First-principles data

tetragonal ordered AlAs0.25Sb0.75 (I-42m, No. 121) / MACE-MPA-0 (machine-learned potential) / Debye characteristic temperature from elastic data: 280.4 K
monoclinic IrS2O8 (C2/m, No. 12) / r²SCAN+D3(BJ)-ATM / calculated largest Eg near the Fermi energy: 2.094 eV / calculated HOMO-LUMO gap: 0.000 eV
V2RhPd2 (I4/mmm) / DFT-r2SCAN / formation energy per atom: -0.34 eV/atom
trigonal ordered In0.25Ga0.75Sb (P3m1, No. 156), neutral Ga-on-In antisite defect, 32-atom cell, from the pure elements / DFT-PBEsol / E_f: -0.18 eV